{"formula": "amorphous SiO2 with 4.1 OH/nm²", "case": "reaction O-H* + Mo(C6H6)2 → O-Mo(C6H6)(C6H6·H)* at a full inhibitor layer of bis(dimethylamino)dimethylsilane (bound by SiMe2(NMe2)2 + H* → SiC4H12N* + C2H7N; 2.1 per nm²), 1.45 nm² cell, gas at 10 Pa", "xc": "transition-state theory on r²SCAN+rVV10", "remark": "not checked against measurements; one patch of a glass that a learned potential made; the slab has a lower form; with estimated vibrations", "base-10 logarithm of the Arrhenius A factor for reaction from the adsorbed precursor state in s⁻¹ at 250 °C": 12.0, "log10 of the surface reaction rate constant relative to the adsorbed state, k in s⁻¹, T = 250 °C": -10.0}